Computed values

gas-phase EI fragmentation pathway MoF4Cl2 + e⁻ → MoF4Cl + Cl⁺ + 2e⁻ by B2GP-PLYP-D3(BJ)//ωB97X-D3(BJ) (remark: not checked against measurements) => Eth (thermochemical, 0 K) 14.84 eV
the reaction SiI2* → SiI* + I* on Si-terminated tetragonal MoSi2(112) by harmonic transition-state theory on optB88-vdW//rev-vdW-DF2 (remark: the same calculation in rev-vdW-DF2 missed its lab check on barriers; the surface itself rearranges) => base-10 logarithm of the per-site reverse rate constant in s⁻¹ at 300 °C and unit coverages 9.4
wurtzite aluminum nitride (No. 186), Mn atom occupying an Al lattice site (MnAl), charge state -1, 5 unpaired electrons, free-carrier scattering neglected, defect concentration 1 × 10²⁰ cm⁻³, directionally averaged by r2SCAN + T-matrix and Boltzmann transport (remark: this method missed its lab check on dopants that give free carriers; the defect's scattering is probably a little low; leaves out scattering by the defect's spin or reorientation) => lattice thermal conductivity at 300 K with defect scattering from force-constant changes only 223 W m⁻¹ K⁻¹
wet-etch step in which aqueous HF cleaves the Si-H bond of SiGe (modeled as the cluster Si(GeH3)(SiH3)2-H), 3 additional explicit H₂O, etchant at 1 mol L⁻¹, associative reaction path by PBE0-D3(BJ)/SMD//B3LYP-D4 (remark: this method missed its lab check; the change with temperature is unreliable) => log₁₀(k_TST/s⁻¹) per bond (80 °C, [etchant] = 1 M) -0.9
clean Al(111) surface after uptake of 10.9 S atoms/nm², reaction H2S(g) → S(surface) + H2(g), A = 0.83 nm² per surface cell by RPBE//r2SCAN+rVV10 (remark: r2SCAN+rVV10 missed its lab check; a rebuilt layer, which a real surface needn't reach) => ΔEr averaged over coverage from 0 to this value -1.29 eV
gaseous tantalum pentafluoride (TaF5), Ta atom (bonded to 5 F), molecule in vacuo by r2SCAN ΔSCF on r2SCAN+rVV10 geometries (remark: its lab check passed, but lacked some of these elements; its calibration, in a metal, may not carry over; less sure for a transition metal in a compound) => Ta 4f7/2 core-electron binding energy (CEBE) relative to vacuum after calibration to a single measured line 35.98 eV
diamond cubic silicon, S–N defect pair (S_Si–N_i), spin magnetic moments of 0 and 1 μB in charge states +1 and 0, respectively by hybrid DFT (HSE06) (remark: depends on the cell's size; from an extrapolated curve; such barriers missed their lab check, and real ones can be far lower) => classical barrier to electron trapping by the defect in charge state +1, from configuration-coordinate curves 0.00 eV
the aqueous cleavage of the Si-Si bond of SiF-Si across the dimer of a nine-atom cage cut from Si(100) and capped with H (a cluster model of silicon) by OH⁻, 3 further explicit waters, etchant at 1 mol/L, associative path by ωB97M-V/C-PCM//B3LYP-D4 (remark: this method missed its lab check) => ΔGRC relative to isolated reactants (T = 25 °C) 40.0 kJ mol⁻¹, Gibbs free energy difference ΔG at 25 °C of transition state 1 (Si-O formation accompanied by H transfer) with respect to the sum of the isolated reactants 36.8 kJ mol⁻¹, Gibbs free energy at 25 °C of adduct intermediate Int1 referenced to the infinitely separated reactants -33.5 kJ mol⁻¹, relative Gibbs energy of TS2 (Si-Si cleavage, 25 °C, separated reactants = 0) -28.1 kJ mol⁻¹, ΔG(IM2) relative to isolated reactants (bond cleaved, new group on central atom, T = 25 °C) -41.5 kJ mol⁻¹, ΔG(separated reactants → H-transfer TS3) at 25 °C -28.4 kJ mol⁻¹
β-Si3N4(0001) slab terminated by 6.0 NH2 and 6.0 NH per square nanometer of surface, Hf atom (in C6H19HfN4; bonded to 3 N, and to 2 N of the surface) of the adsorbed product of the step N-Hf(NEtMe)3* + N2H4 → N-Hf(NEtMe)2(NHNH2)* + HNEtMe (earlier: Hf(NEtMe)4 binds at N-H and loses NEtMe as HNEtMe), 0.67 nm⁻² coverage by PBEsol ΔSCF on r2SCAN+rVV10 geometries (remark: not checked against measurements; the product may have lower forms; less sure for a transition metal in a compound) => Hf 4f7/2 binding energy shift relative to Hf bonded to 4 N in gas-phase Hf(NEtMe)4 -1.01 eV
Ruddlesden-Popper Sr4Ti3O10, (001) film at -0.5% biaxial strain, space group Cmce, the ideal Ruddlesden-Popper cell's axes a ≤ b by r2SCAN+rVV10 (remark: not checked against measurements) => lattice parameter a 3.874 Å, cell length b 3.874 Å, c 28.178 Å, volume per formula unit 211.43 Å3, average cation–anion–cation bond angle between linked octahedra 177.0 degrees
ordered PbZr0.5Ti0.5O3 (No. 160), interstitial Al atom (Al_i), each chemical potential set to the energy per atom of the pure element by hybrid DFT (HSE06) (remark: not converged with the cell's size; a lower state may be missing; not checked against measurements) => formation energy in the +1 charge state with the Fermi level at the valence band maximum -1.76 eV
an interstitial O2 molecule in amorphous In-Ga-Zn oxide (In:Ga:Zn = 1:1:4), at a site beside a void where it rests at charge 0 as a triplet O2 molecule, with O bonded to Zn at 2.41 Å, and O bonded to Zn at 2.22 Å by DFT (r2SCAN) (remark: a learned potential made the glass; not checked against measurements, and a related check on crystals missed; one site in one model) => (0/-2) CTL below the CBM 0.16 eV, (0/-1) CTL below the CBM 0.52 eV, (-1/-2) CTL below the CBM -0.21 eV
perovskite polymorph of BaTiO3, R3m, cell relaxed at zero pressure by r2SCAN+rVV10 (remark: not checked against measurements) => effective number of nearest neighbors around Ti 5.1, largest deviation of Ti from its ideal lattice site 0.19 Å, largest deviation of O from its ideal lattice site 0.03 Å
an extra Sb atom in amorphous WN, relaxed from the largest voids, mean over sites by RPBE on r2SCAN geometries (remark: not checked against measurements; a learned potential made the glass; the glass settled further at some sites) => solution energy relative to bulk Sb 2.08 eV
Sn-doped, O-deficient polar orthorhombic Pca2_1 ZrO2 with Sn on 6.25% of cation sites and uncompensated vacancies on 3.12% of O sites, σ = 0, single SQS configuration, Zr30Sn2O62 by DFT (r2SCAN) (remark: not checked against measurements) => VRH bulk modulus 180 GPa, Hill-averaged shear modulus 94 GPa
amorphous In-Ga oxide (In:Ga = 1:1), In atom (bonded to 6 O; 3.05 Å from the defect) at interstitial H (charge -1; as a hydroxyl; nearest metals In at 2.4 Å, In at 2.5 Å, Ga at 2.8 Å, In at 2.9 Å and In at 3.0 Å) by DFT (r2SCAN) (remark: not checked against measurements; a learned potential made the glass; it may ionize in a larger cell; metals trap two of the electrons, and in HSE06 such forms are almost never as stable as charge +1; includes a lasting rearrangement of the glass; without the cell's charged background, about 0.2 eV higher per unit of positive charge; with the core hole its sign may differ) => In 1s BE shift (initial state only) vs. mean In BE of the defect-free film -0.01 eV, In 1s binding energy shift without final-state effects, relative to the same atom in the absence of the defect -0.18 eV
an isolated pair of neutral Ga and In atoms, lowest electronic state found, spin-unrestricted by scalar-relativistic r2SCAN => net number of unpaired electrons at 2.4 Å 2
ethanol on the clean Ta(110) surface, non-dissociative adsorption, θ = 0.81 nm⁻² by rev-vdW-DF2 (remark: the same calculation in r2SCAN+rVV10 missed its lab check; at best metastable, as a reacted form is lower in r2SCAN+rVV10) => E_ads (negative for stable adsorption) -1.01 eV
bare Cu(111) surface, Zr atom (bonded to 4 Cl, and to 5 Cu of the surface) of intact adsorbed ZrCl4, 1.14 nm⁻² coverage by r2SCAN on r2SCAN+rVV10 geometries => ground-state QTAIM charge of Zr 2.06 e, final-state Bader charge of Zr, including the core-hole charge 1.69 e, Bader electron gain ΔN of the adsorbate in response to core ionization (overestimates the transferred charge) 1.19
5-atom Ru cluster on TiN(111) capped by 1 ML O occupying the N sites of the following layer, most stable 3D or vertical isomer by r2SCAN+rVV10 (remark: an idealized termination) => minimum intra-cluster Ru-Ru bond length 2.27 Å, shortest interatomic distance to O in the surface 2.03 Å, Σq_Bader over the cluster atoms 1.54 e, Hirshfeld net spin population N↑ − N↓ of the cluster 5.8 μB, E_adh, frozen free-cluster reference (positive = bound) 4.94 eV
α-aluminum oxide, O vacancy (VO), spin magnetic moments of 1 and 0 μB in charge states +1 and 0, respectively by HISS + one-dimensional multiphonon theory with HSE06 coupling (remark: other routes probably dominate; such values missed their lab check badly, and real capture can be far faster) => direct non-radiative multiphonon capture cross-section for electrons at 300 K, defect initially in charge state +1 5e-23 cm²
amorphous In-Ga-Zn oxide (In:Ga:Zn = 3:1:2), In atom (with a share of the trapped electrons; neighbours O at 2.00, 2.25 and 2.39 Å; nearest metal In at 2.85 Å; 1.54 Å from the defect) at an O vacancy (charge 0; the missing O was bonded to 2 In, 1 Ga and 1 Zn; nearest metals In at 1.5 Å, In at 1.7 Å, Ga at 2.3 Å, Zn at 2.9 Å and Ga at 3.4 Å) by DFT (r2SCAN) (remark: not checked against measurements; a learned potential made the glass; includes a lasting rearrangement of the glass; with the core hole its sign may differ) => In 1s BE shift (initial state only) vs. mean In BE of the defect-free film 0.35 eV, In 1s binding energy shift without final-state effects, relative to the same atom in the absence of the defect 0.28 eV
tantalum disilicide (No. 180), Ta-site Si at a (0001) planar stacking fault (SF), displacement vector 1/6[2-1-10] by DFT (r2SCAN) => QTAIM charge of Si in the site adjacent to the fault plane -0.18 e, d_min(Si–X) at the site nearest the fault plane, X = any neighboring atom 2.351 Å, Q_Bader(Si), far from the fault -0.11 e, shortest bond length of Si in the bulk-like region away from the fault 2.379 Å, relaxation volume Ω_rel in the bulk-like region distant from the fault 1.0 Å3
amorphous phase of TiO2, reaction Ti-O + NH3 → Ti-NH2 + H-O of one molecule with one Ti-O bond, for the bond with the lowest-energy transition state found by r2SCAN+rVV10 (remark: barely checked against measurements; a learned potential made the glass; probably about 0.2 eV too low, to judge by coupled cluster on molecules; the search is unsure in glasses with a metal; the attacked bond doesn't fully break) => barrier to reaction from the molecule's energetically most favourable state beside the bond 1.07 eV